Simulation summary

SCAN gives HgIn2S4 [I-4] (remark: doubtful: it includes the strain energy of another functional's geometry) a ΔH_f of -0.58 eV per atom.

HSE06 gives GeSi3 [C2/m] a computed electronic band gap of 0.90 eV.

PBEsol gives Ag2CeYSe4 [C2/m] (on the lattice of Na2CeYSe4) a magnetic moment per atom of 0.12 μB/atom.

PET-OMat-S (machine-learned potential) predicts that Sr2ZrHfO6 [I4/m] (+3% biaxial strain in the (110) plane, other dimensions held) has a strain energy of 28.30 meV/atom and an average in-plane normal stress (+ tensile, − compressive) of 9.976 GPa.

PBEsol gives GeSi14C [P3m1] (+1.6% uniaxial strain along [11-20]) a lattice parameter along the a axis of 3.749 Å, a c-axis length of 24.85 Å, a D_calc of 2.596 g/cm³, an average nearest-neighbor distance of 2.267 Å, a minimum distance from Si to its nearest neighbors of 1.926 Å and a longest Si bond length in the first coordination shell of 2.397 Å.

MACE-MPA-0 (machine-learned potential) gives delta-molybdenum mononitride [P63mc] (+2% uniaxial strain along [0001]) (remark: doubtful) a strain energy of 8.246 meV/atom and a uniaxial stress σ (positive in tension) of 13.60 GPa.

MACE-MPA-0 (machine-learned potential) gives In2GaAs2Sb [Imm2] (+0.75% biaxial strain in the (001) plane) a volume per atom of 30.0 Å³/atom.

MACE-MPA-0 (machine-learned potential) predicts that TiSnO4 [Cmmm] has a compression modulus of 187 GPa.

MACE-MPA-0 (machine-learned potential) predicts that an ultrathin sheet of CuO (copper(II) oxide) (-1.2% uniaxial strain in its plane, at right angles to a shortest lattice vector) (remark: doubtful) has a strain energy of 1.340 meV/atom and a uniaxial stress as force per unit width (positive for tension) of -0.954 N/m.

revTPSS gives AgTaO3 (silver tantalate) [R-3c] (+0.75% uniaxial strain along [0001]) a directionally averaged hole effective mass (harmonic mean) of 1.649 m0, a strain energy of 0.277 meV/atom and a uniaxial stress σ (positive in tension) of 1.198 GPa.

PET-OMat-S (machine-learned potential) gives Lu2Ni3Si5 [Ibam] (+2% uniaxial strain along [010]) a strain energy of 2.638 meV/atom and a uniaxial stress σ (positive in tension) of 2.833 GPa.

SevenNet-l3i5 (machine-learned potential) predicts that RbLaTi2O6 [P4/mmm] has a wavenumber of the lowest-lying optical phonon at the Brillouin zone centre (negative if imaginary) of -148.5 1/cm.

PET-OMat-S (machine-learned potential) predicts that Ti7Nb2 [P-6m2] (remark: without LO-TO splitting) has a highest Γ-point phonon frequency of 247 1/cm.

PBEsol predicts that BaAl2RuO6 [R32] has a volume per atom of 11.0 Å³/atom.

r2SCAN predicts that Si3Ge5 [Pmm2] (+0.75% biaxial strain in the (100) plane) has a strain energy of 1.288 meV/atom and an average in-plane normal stress (+ tensile, − compressive) of 1.452 GPa.

GFN1-xTB (tight binding) gives germanium-II a compression modulus of 102 GPa. When Ge (phase not stated) is measured, the bulk modulus is 77 GPa (powder, from equation-of-state fit, energy-dispersive X-ray diffraction).

WC gives Ga5PAs4 [I-4] a computed electronic band gap of 0.58 eV. Experimentally, GaP0.2As0.8 (alloy, F-43m) has a band gap of 1.65 eV (300 K, direct, electroreflectance).

HSE06 gives PTaO4 [Cmmm] (on the lattice of AsTaO4) a computed electronic band gap of 1.41 eV.

HSE06@PBE gives an ultrathin sheet of HfSe2 (hafnium diselenide) a computed electronic band gap of 1.26 eV.

PBEsol predicts that WGeSi [Cmcm] (+2% biaxial strain in the (010) plane) (remark: doubtful) has a near-Fermi-level density of states (DOS, window half-width ≈ 0.2 eV) of 0.142 states/eV per atom.

r2SCAN gives Mg3Zn4S3Se4 [Imm2] (-4.5% biaxial strain in the (001) plane) a computed electronic band gap of 2.47 eV.

PBE predicts that WNb2Mo3Co7 [R3m] has a near-Fermi-level density of states (DOS, window half-width ≈ 0.4 eV) of 1.216 states/eV per atom, a degree of spin polarisation around E_F of -8.72 % and a largest on-site spin moment of 1.249 Bohr magnetons.

PET-OMat-S (machine-learned potential) gives Ta2VC3 [I4/mmm] a ΔH_f of -0.56 eV per atom.

LDA gives vanadium aluminum carbide MAX phase (-1.2% uniaxial strain along [11-20]) a volume per atom of 11.3 Å³/atom.